{"compound": "ordered Mg0.5Hg0.5S", "space_group": "No. 8", "system": "point defect Cu_Mg (site 2 of 2), on 1 of 8 sublattice sites", "method": "DFT-LDA", "remark": "doubtful: it includes the strain energy of another functional's geometry", "ΔE_sub [eV]": 3.37}